Compound	Symmetry	System	Theory	Remark	Average N–Ga bond length (3 bonds of the defect N, 64-site supercell, single k-point) [angstrom]
gallium(III) arsenide	-	As_{Ga}-N_{As}, trigonal C_3v center, charge q = 0	RPBE at r2SCAN's lattice	-	1.948
zinc-blende GaP	F-43m	N on P's site next to a vacancy of Ga, charge -1, C3v symmetry	RPBE at r2SCAN's lattice	the cell may be too small	1.924